Nb2O5 (Pbam) by DFT (PBE) (remark: doubtful: it includes the strain energy of another functional's geometry) → energy relative to the I4/mmm structure -64.51 meV/atom
Bi4 O12 Ti3 (I4/mmm), starting from orthorhombic Fmmm by PBE+U → energy relative to the I4/mmm structure 0.00 meV/atom
O5 Ta2 (Cmmm) by DFT-LDA → energy relative to the I4/mmm structure -232.0 meV/atom